First-principles data

hybrid DFT (HSE06) run on zircon-type HfSiO4, Si-site Ta (TaSi) (remark: this method missed its lab check on levels) finished: zero-phonon line energy E_ZPL for capture of a hole by the defect with charge 0 = 5.26 eV, lattice reorganization energy λ (h⁺ capture, initial q = 0) = 1.25 eV, mean energy of the phonons coupled to hole capture by a centre of charge 0 = 70 meV, lower bound to the Huang-Rhys S factor for hole capture at a centre in charge state 0 = 17.8, classical barrier height Eb for nonradiative h⁺ capture at q = 0 = 3.22 eV, emission peak energy for radiative hole capture in charge state 0 = 4.01 eV